Computed values

## NiCu2Al (space group F-43m, cubic)
GGA-PBE results
cell parameter a: 5.794 Å
calculated density: 7.266 g/cm³
mean nearest-neighbour distance: 2.509 Å

## Cd2ZnSeTe2 (space group P3m1, trigonal), biaxial ε∥ = -0.75%, (0001) plane
GGA-PBEsol results
mean atomic volume: 29.8 A^3/atom

## MgIn2H8 (space group P-3m1, trigonal)
GGA-PBEsol results
me*: 0.60 mₑ

## Sr3HfZr2O9 (space group P4/mmm, tetragonal)
HSE results
calculated minimum vertical band gap: 5.302 eV

## Ta2Nb3C2N3 (space group Amm2, orthorhombic), biaxial ε∥ = +2%, (001) plane
GGA-PBE results
calculated E_gap: 0.00 eV

## Sn2SSe (space group Pmn2_1, orthorhombic)
HSE results
calculated minimum vertical band gap: 1.417 eV

## Bi3Te2S (space group P-3m1, trigonal), biaxial ε∥ = -2.4%, (0001) plane
PBE+D3(BJ) results
remark: doubtful: the gap is so narrow that the bands may be crossed or inverted
calculated minimum vertical band gap: 0.188 eV

## ZrPtSSe3, sheet
GLLB-SC results
hole effective mass mh* harmonically averaged over directions: 0.384 mₑ

## ZrNb4VN6 (space group P3m1, trigonal)
PET-OMat-S (machine-learned potential) results
formation energy from the elements: -1.07 eV per atom

## ZrTiSe4, sheet, both in-plane lattice constants changed by +2%
HSEsol results
calculated E_gap: 0.49 eV

## In3GaP4 (space group P-4m2), -1.6% biaxial strain in the (001) plane
GFN1-xTB (tight binding) results
frequency of the lowest Γ-point optical mode (negative values denote imaginary frequencies): 49.83 1/cm

## magnetite (Fe3O4) (space group Fd-3m), +0.8% biaxial strain in the (001) plane
GGA-PBEsol results
net magnetic moment μ: 0.57 μB/atom
observed: unstrained Fe3O4 (magnetite, Fd-3m): saturation moment per atom = 0.586 μB (0 K)

## WSSe (space group R3m, rhombohedral)
optB88-vdW results
mean atomic volume: 19.9 A^3/atom

## HfTiN2 (space group P4/mmm)
GGA-PBE results
mean atomic volume: 10.7 A^3/atom

## Al3B5N4As4 (space group Cm)
GGA-PBE results
remark: doubtful: the average over energy may be far from the value at the Fermi level itself, and can even change the other way
density of states within about 0.4 eV of the Fermi energy: 0.133 states/eV per atom

## BaCd2P2 (space group P-3m1, trigonal), in the BaCd2As2 lattice
GGA-PBE results
mean nearest-neighbour distance: 2.889 Å
average nearest-neighbor distance at the 4-coordinate P site: 2.775 Å

## La3TiSc2O9 (space group Cmmm, orthorhombic)
GGA-PBEsol results
net magnetic moment μ: 0.04 μB/atom

## In2Ga3Al3N8 (space group Pm, monoclinic), +2.25% [001]/[010] shear strain
HSE06@PBE results
calculated E_gap: 2.09 eV

## luzonite-type In3GaAs4 (space group P-43m), -4.5% uniaxial strain along [110], other dimensions held
PET-OMAD-S (machine-learned potential) results
strain energy Es: 17.51 meV/atom
applied uniaxial stress (σ > 0 for tension): -4.788 GPa

## ScAlN2 (space group P4/mmm), -0.8% biaxial strain in the (110) plane
HSE03 results
calculated minimum vertical band gap: 1.567 eV

## Ti6CN5 (space group P2/m, monoclinic), +3% strain along [010], no Poisson relaxation
GGA-PBEsol results
remark: doubtful: the average over energy may be far from the value at the Fermi level itself, and can even change the other way
density of states within about 0.4 eV of the Fermi energy: 0.395 states/eV per atom

## W3TaSi8 (space group P2/m, monoclinic)
PET-OMAD-S (machine-learned potential) results
frequency of the lowest Γ-point optical mode (negative values denote imaginary frequencies): 134.4 1/cm

## zinc-blende CdTe (space group F-43m), -0.5% uniaxial strain along [111]
PET-OMAD-S+D3(BJ) (machine-learned potential) results
strain energy Es: 0.144 meV/atom
applied uniaxial stress (σ > 0 for tension): -0.256 GPa

## Ge3Zn5O8 (space group Pm, monoclinic)
HSE06@PBE results
calculated minimum vertical band gap: 3.004 eV